Computed values

Within optB88-vdW, chalcopyrite AgGaS2 (I-42d) (-1.5% biaxial strain in the (001) plane) is found to have a strain energy per atom of 1.658 meV atom⁻¹ and a mean in-plane stress σ∥ (positive = tensile) of -0.838 GPa.
MgY4Se7 (Cm) was studied in HSE06, where its calculated bandgap energy equals 1.38 eV.
Within PBEsol, CaRh3InGe (P-6m2) is found to have a formation energy per atom of -0.49 eV/atom.
Ga5In3As8 (P3m1) was studied in r2SCAN+rVV10, where its formation energy per atom equals -0.37 eV/atom.